At the LDA level, Hf2Si [I4/mcm, no. 140] shows a density of states within about 0.4 eV of the Fermi energy of 0.479 states/eV per atom.

At the r2SCAN level, a P-on-Te substitution in BeZn3Te4 [I-42m, no. 121] (1 out of 16) shows a length of lattice vector a of 5.936 Å, a unit-cell edge length c of 11.95 Å, an average bond length at the dopant site (4 nearest neighbors) of 2.284 Å and a per-atom volume change ΔV/V0 of -2.399 %.

At the HISS level, MgHg2Zn2Se5 [I-4m2] shows an electron band mass of 0.12 mₑ.

At the r2SCAN level, the (10-11) surface of Cr2Rh2C [R-3m] (9.3 Å film) (remark: doubtful) shows a surface energy of 2.0 J/m^2.

At the r2SCAN level, Zn substituting for Pd in Sc4PdNi2Cu [R-3m] (1 in 4) shows an energy of substitution of 1.1 eV.

According to SOGGA, a Cl-on-Te substitution in Pd2AgTe4 [I41/amd, no. 141] (1 out of 16) has a density of states within about 0.4 eV of the Fermi energy of 0.559 states/eV per atom.

According to SG4, Bi2Sb4O8BrCl [I4/mmm] has an electron band mass of 0.27 mₑ.

At the PBEsol level, WPt6In [P4/mmm, no. 123] shows a density of states within about 0.4 eV of the Fermi energy of 0.642 states/eV per atom.

At the RS-DDH level, a Ta-on-Zr substitution in zircon-type ZrSiO4 (1 out of 8) shows a calculated largest energy gap near the Fermi level of 4.242 eV, a calculated HOMO-LUMO gap of 2.982 eV, a net spin magnetization integrated over the cell of 1 μ_B and a largest local spin magnetic moment μ_spin of 0.779 μ_B. In experiments on undoped ZrSiO4 (body-centred tetragonal, I41/amd), the band gap is 6.5 eV (approximate experimental value).

At the r2SCAN level, the (10-11) surface of D019 Fe3Ge [P63/mmc] (12.0 Å film) shows a magnetization M of 2.0 Bohr magnetons per atom.

According to GAM, VFe2Sn2Pb [Cmmm, no. 65] has a density of states within about 0.4 eV of the Fermi energy of 0.809 states/eV per atom, a spin polarization around the Fermi energy of -9.59 % and a largest local spin magnetic moment μ_spin of 2.606 μ_B.

At the HSE06 level, Al substituting for Zn in Sc3Cu2Zn3 [P-62m] (1 in 9) shows a density of states within about 0.4 eV of the Fermi energy of 0.605 states/eV per atom.

According to HSE12s, the TaNb10(1 1 0) surface [C2/m, no. 12] (film thickness 9.6 Å) has a density of states within about 0.2 eV of the Fermi energy of 0.875 states/eV per atom.

At the r2SCAN+SOC level, a Bi-on-Se substitution (next to 3 Zr) in ZrPtSe2Te2 [P3m1, no. 156] (1 out of 8) shows a density of states within about 0.4 eV of the Fermi energy of 0.230 states/eV per atom.

At the LDA level, the Cu7Al(11-20) surface [R-3m, no. 166] (film thickness 3.9 Å) shows a density of states within about 0.2 eV of the Fermi energy of 0.359 states/eV per atom.

At the mBEEF level, an isolated sheet of CdI2 [P-3m1, no. 164] (4-layer-thick film) shows a direction-averaged hole mass mh (harmonic mean) of 1.035 mₑ.

At the optB88-vdW level, the RbInP(0 1 0) surface [C2/m, no. 12] (film thickness 4.2 Å) shows an ionization potential (IP) of 2.2 eV.

At the r2SCAN+SOC level, a neutral B interstitial in LaRhGa5 [P4/mmm, no. 123] (periodic cell with 28 atoms) shows a density of states within about 0.4 eV of the Fermi energy of 0.338 states/eV per atom.

At the r2SCAN level, TaIr2 [I41/amd, no. 141] shows a length of lattice vector a of 3.893 Å, a unit-cell edge length c of 24.10 Å, a density of 20.57 g cm⁻³, a mean NN distance of 2.721 Å and a minimum atomic pair distance r_min of 2.704 Å.

According to HSE06, Sr2ScAg4Ge3 [P-4m2] has a calculated energy gap of 0.0 eV.

According to LDA, Ti5Mo [P-1, no. 2] (remark: doubtful: it includes the strain energy of another functional's geometry) has a ΔEf of 0.0 eV atom⁻¹.

According to WC, BaPtPdIn2 [P4/nmm, no. 129] (remark: doubtful: it includes the strain energy of another functional's geometry) has a ΔEf of -0.7 eV atom⁻¹.

According to PBEsol, a Li-on-Ag substitution (next to 8 Ag, 2 In and 2 Sb) in Ag6InSb [P4/mmm, no. 123] (1 out of 24) has a density of states within about 0.4 eV of the Fermi energy of 0.270 states/eV per atom.

At the HSE06 level, TiNbRu2 [P4/mmm, no. 123] shows a density of states within about 0.4 eV of the Fermi energy of 0.593 states/eV per atom.